1. Fe2AlGe in Fm-3m, neutral Ge vacancy, germanium chemical potential at its upper limit: DFT (r2SCAN) (remark: ends as Fe on Ge's site beside a vacancy of Fe) E_f (unrelaxed) 2.36 eV, change in net magnetic moment 0.4 μ_B